Simulation summary

We ran rev-vdW-DF2 on the reaction Al(CH3)3* → Al(CH3)2* + CH3* on Rh(111) precovered with 9.9 F per nm² (1.01 nm² cell) (remark: this method missed its lab check on clean surfaces' barriers; only an estimate, as no saddle converged; a reactant or product has no intact minimum) and found that its energy of the activated complex relative to the reactant in the gas phase is -4.11 eV and its change in transition-state energy from the clean surface, with both energies relative to the gas is -1.89 eV.
We ran hybrid DFT (HSE06) on Sn on Ga's site with added H near the interface of amorphous SiO2 on β-Ga2O3(-201) (2.6 Å into the β-Ga2O3 from interface 1) (remark: one site in one model; its depth differs with its charge; not checked against measurements) and found that its energy gain on capture of a free H atom (positive if bound) without change of the charge state +1 is 1.32 eV.
When an O dangling bond (backed by one Si) with added OH near the interface of SiO2 on Si0.75Ge0.25(001) strained to Si (5.4 Å into the amorphous SiO2 from interface 1) is calculated with hybrid DFT (HSE06) (remark: one site in one model; the site was built around H, so may be tight; a lower structure may be missing; not checked against measurements), the passivation reaction energy (negative if exothermic) exchanging atoms with O2 molecules and H2 molecules at a Fermi level at mid-gap of Si0.75Ge0.25 is -0.91 eV and the H2O-based passivation reaction energy with 1/2 H2 by-product (negative if exothermic), Fermi energy at mid-gap of Si0.75Ge0.25 is 1.71 eV.
We ran r²SCAN with a full core hole on an O atom (neighbours In at 2.13 Å (which has 6 O), In at 2.17 Å (5 O), In at 2.27 Å (6 O), In at 2.27 Å (6 O)) in amorphous In-Zn-O with In:Zn = 1:2 (defect-free, quenched sample 3, 1 eV broadening, energy scale calibrated to ZnO's measured peak) (remark: such values missed their lab check; a learned potential made the glass) and found that its rising-edge energy at 0.25 Mb in the O K-edge absorption spectrum is 531.38 eV, its O K-edge XAS centroid (528–548 eV) is 538.25 eV, its energy of the 1st of 3 peaks in the oxygen K-edge X-ray absorption spectrum is 533.1 eV, its energy of the 2nd of 3 peaks in the O K-edge XANES is 538.4 eV and its O K-edge absorption peak energy (3rd of 3 peaks) is 543.3 eV.
We ran r²SCAN+rVV10 on the band of the antisymmetric Mo-Cl stretch of Cl bonded to Mo (the higher in wavenumber of 2 such; one mode per cell) at the reacting site before the step O-MoCl4* + AlEt3 → O-MoEtCl3* + AlEt2Cl (earlier: MoCl5 binds at O-H and loses Cl as HCl) on SiO2(101) (α-cristobalite, 4.9 single silanols/nm²) (1.6 nm² cell) and found that its average length of the stretching bonds is 2.246 Å and its Cartesian force constant of the bonded pair projected onto the bond axis is 14.7 eV/Å².
When polar Pca2₁ ZrO2 with cation-site Sc and anion-site Cl fractions of 3.12% and 1.56% respectively (stress-free, one quasi-random Zr31ScO63Cl cell, uniform polarization reversal with the polar and spacer layers swapping roles) is calculated with r²SCAN+rVV10 (remark: the band's highest image may be no saddle; another path to the same state is lower), the transition-state cell volume normalized per cation site is 36.85 Å³ and the calculated electronic band gap (at the transition state) is 4.94 eV.
We ran DFT (r2SCAN) on interstitial arsenic in Hf1 O4 Si1 (No. 141) (in the lowest form on its migration path) (remark: a rival form or path lies close; not checked against measurements) and found that its relaxation volume in charge state +3 with the Fermi level at the valence band maximum is 17.4 Å³ and its Ω_rel for q = +3 with EF at the conduction-band minimum is 29.3 Å³.
We ran ωB97M-V/SMD//B3LYP-D4 on the intermediate in the aqueous cleavage of the Si-N bond of Si(OPO(OH)2)(OH)2-NHSiH3 (a cluster model of nitride in phosphoric acid) by HF2⁻ with NH4⁺ (3 further explicit waters, etchant at 1 mol/L, its parts already together, associative path; at this point: adduct) and found that its WBI(Si–N_leaving) is 0.42, its IAO atomic charge at the Si centre is 1.90 e, its IAO-derived partial atomic charge on the N being displaced is -0.94 e and its Wiberg bond order (WBO) of the new silicon–fluorine bond is 0.49.
We ran r²SCAN on HSE06 geometries on a substitutional calcium impurity at the aluminum site paired with a vacant oxygen site in α-Al2O3 (No. 167) (charge 0, spin 1/2, about C1 symmetry, nucleus: O with 4 Al at 1.87 to 2.04 Å, 1.95 Å from the atom with the most spin) and found that its ¹⁷O nuclear quadrupole coupling e²Qq/h is 1.40 MHz and its net spin within the atom's Voronoi cell is 0.032 electrons.
We ran DFT (r2SCAN) on the 12 In atoms in a-In–Ga–Zn–O with cation ratio In:Ga:Zn = 1:3:2 (defect-free, quenched sample 8) (remark: such values missed their lab check, which had only other elements; a learned potential made the glass) and found that its ¹¹⁵In C_Q magnitude averaged over all sites is 206 MHz, its average magnitude of C_Q(¹¹⁵In) for the 4 In atoms bonded to 5 O is 222 MHz and its average magnitude of C_Q(¹¹⁵In) for the 8 In atoms bonded to 6 O is 198 MHz.
When the silyl-transfer reaction IrCl3 + SiH2Cl2 → Ir(SiHCl2)Cl2 + HCl in the gas phase is calculated with transition-state theory with Eckart tunneling on CCSD(T)//ωB97X-D3(BJ) (remark: not checked against measurements; a large T1 diagnostic; overstated, as the saddle lies below the reactants; strong spin-orbit coupling is left out; its basis overbinds saddles with such heavy atoms, so the barrier is probably too low), the decadic logarithm of the reaction rate constant in cm³ per molecule per second at 100 °C in the high-pressure limit is -9.6, the decadic logarithm of the reaction rate constant in cm³ per molecule per second at 200 °C in the high-pressure limit is -9.6, the decadic logarithm of the reaction rate constant in cm³ per molecule per second at 300 °C in the high-pressure limit is -10.0 and the decadic logarithm of the reaction rate constant in cm³ per molecule per second at 400 °C in the high-pressure limit is -10.6.
When the recoil ejection of SiHF2 from the surface of Si(110) surface capped with one H per outermost atom and then modified by adding HF at an areal density of 1.6 nm⁻² (kick along the outward normal to the group SiHF2 as a whole, which has 1 Si-Si bond to the surface and whose Si lies 0.91 Å below the highest atom, 1.25 nm² cell at 0 K) is calculated with r²SCAN+rVV10 on r²SCAN geometries (remark: the same calculation in r2SCAN missed its lab check on differences between elements' cohesive energies), the frozen-geometry removal energy E_rem of neutral SiHF2 is 3.15 eV.